DFT results

formula & case & theory & remark & O-centred 2p character of the orbital holding the additional electron in the structurally rearranged anion [%] & C-centred 2p character of the orbital holding the additional electron in the structurally rearranged anion [%] & r$_{rms}$ of the excess-electron orbital (rearranged anion) [angstrom] \\
\hline
gaseous c-C2H4O & name: ethylene oxide & ωB97M-V//ωB97X-D3(BJ) & the ion is at best metastable & 75 & 20 & 1.5 \\